Cs$_5$H$_3$F$_2$ (C2/m)
functional: r2SCAN
static permittivity: 8.7

double perovskite strontium aluminum tantalate, (110) plane strained biaxially by +3%, remaining dimensions unchanged
functional: r2SCAN
static permittivity: 35.8
experiment: unstrained Sr2AlTaO6 (Fm-3m): static permittivity 12

BeCdSeTe (Cc)
functional: r2SCAN
static permittivity: 10.0

ordered LiNbSe$_{1.5}$S$_{0.5}$ (P3m1)
functional: LDA
remark: doubtful
static permittivity: 15.9

MgZn$_2$Se$_3$ (Cm)
functional: r2SCAN
static permittivity: 8.5

tetragonal yttrium orthoniobate, (001) plane strained biaxially by +2.4%, remaining dimensions unchanged
functional: r2SCAN
static permittivity: 18.1

KF2H (P63/mmc)
functional: r2SCAN
static permittivity: 5.0

tetragonal scheelite BiVO4 (I41/a)
functional: PBEsol
static permittivity: 52.3
experiment: BiVO4 (monoclinic scheelite): static permittivity 68 (ceramic, at microwave frequency)

CaTlO$_6$I (P312)
functional: r2SCAN+D3(BJ)-ATM
static permittivity: 11.6

Sr$_2$RuH$_6$ (Fm$\bar{3}$m), (001) biaxial strain, ε = +1%
functional: r2SCAN+D3(BJ)-ATM
static permittivity: 9.9

delafossite silver aluminium oxide (R$\bar{3}$m)
functional: r2SCAN
static permittivity: 10.0

SrAg2S2 (P-3m1)
functional: r2SCAN
remark: doubtful
static permittivity: 14.0

Ga$_4$CO$_4$ (I$\bar{4}$), +1% [110] uniaxial strain
functional: PBEsol
static permittivity: 8.3

Li2CdTiO4 (I-4)
functional: r2SCAN+D3(BJ)
static permittivity: 7.8

Mg$_3$PI$_3$ (Pm)
functional: r2SCAN
static permittivity: 6.5

KAgF2 (P63/mmc)
functional: r2SCAN+D4
static permittivity: 7.4

ordered Sn$_{0.5}$Ge$_{0.25}$Si$_{0.25}$O$_2$ (C2/m)
functional: PBEsol
static permittivity: 13.7

Ca2Al2O5 (Ima2)
functional: r2SCAN
static permittivity: 11.6

YCd$_2$BiO$_6$ (R3)
functional: PBEsol
remark: doubtful
static permittivity: 17.1

ordered Mg$_{0.25}$Zn$_{0.75}$Te$_{0.75}$Se$_{0.25}$ (Amm2)
functional: r2SCAN
remark: doubtful
static permittivity: 10.0

GaAl$_3$BP$_5$ (R3m), (0001) biaxial strain, ε = -2%
functional: PBEsol
remark: doubtful
static permittivity: 11.1

FrLuSe2 (R-3m), -0.8% biaxial strain in the (10-10) plane
functional: PBEsol
static permittivity: 13.6

MgCaO$_2$ (R$\bar{3}$m)
functional: r2SCAN
static permittivity: 12.8

Rb$_2$AsOF$_5$ (I4mm)
functional: r2SCAN+D4
static permittivity: 4.8